Computed values

Sr2Cu3NiAs4 (space group P-4m2), neutral As vacancy (site 2 of 3), 30-atom cell / HSEsol / density of electronic states g(E) within roughly 0.4 eV on either side of the Fermi level 0.355 states/eV per atom
tetragonal Ca4Cd3CuO8 (space group I4/mmm) / PBEsol / volume per atom 13.5 Å3/atom
Sb4O5Cl2 (space group P21/c), S substituting for Cl, 1 in 8 / r²SCAN+rVV10 / total magnetic moment per cell 1 μ_B / highest spin magnetic moment among all atomic sites 0.386 μ_B
tetragonal K2CdSnS4 (001) (space group I-42m), 13.4 Å film / PBEsol / ionization energy 5.94 eV
trigonal Ti6Ta2Mo (0001) (space group P-3), 8.4 Å film / HSE06 (remark: doubtful: it includes the strain energy of another functional's geometry) / surface energy σ 2.42 J/m^2
tetragonal Ir8Rh (100) (space group I4/mmm), 4.1 Å film / HISS / work function Φ 4.20 eV
tetragonal Y5RuIr4 (110) (space group P4/mmm), 4.8 Å film / r2SCAN / surface energy σ 1.37 J/m^2
rutile tungsten dioxide, S_O, 12.5% S / WC (remark: doubtful: the cells may differ in a second way, such as a distortion that only some of them made, so their differences needn't come from the stated change) / density of electronic states g(E) within roughly 0.4 eV on either side of the Fermi level 0.327 states/eV per atom
Ir3Ni5 (space group Cmmm), neutral Ni vacancy (site 2 of 3), 32-atom cell / PBEsol / density of electronic states g(E) within roughly 0.4 eV on either side of the Fermi level 1.539 states/eV per atom
monoclinic AlInGa2P3Sb (space group Pm) / r2SCAN / formation energy referenced to the R3m phases of In2Ga2P3Sb and Al2Ga2P3Sb -2.018 meV per atom
tetragonal PdAu6 (space group P4/mmm), Pd_i×, 28-atom cell, Au-rich / TM (remark: doubtful: it includes the strain energy of another functional's geometry) / E_form -1.66 eV
hexagonal Zr3C2S (space group P63/mmc), V_Zr× (3-fold site), 48-atom cell / PBEsol / density of electronic states g(E) within roughly 0.4 eV on either side of the Fermi level 0.211 states/eV per atom
monoclinic V2Pt2SSe7 (space group Pm), v_Se× (site 6 of 7), 24-atom cell / HSE06+D3(BJ) / total magnetic moment per cell 2 μ_B / highest spin magnetic moment among all atomic sites 1.311 μ_B
CaSc2Pd2 (space group P4/mbm) / HISS (remark: doubtful) / density of electronic states g(E) within roughly 0.2 eV on either side of the Fermi level 0.472 states/eV per atom
trigonal CaMgZn2Al2 (space group P-3m1), Hg_Zn, 1 in 12 / vdW-DF2 / density of electronic states g(E) within roughly 0.4 eV on either side of the Fermi level 0.385 states/eV per atom
ScPd14Au (space group P4/mmm), neutral Pd vacancy (site 2 of 5), 32-atom cell, from the pure elements / r2SCAN / E_form 0.96 eV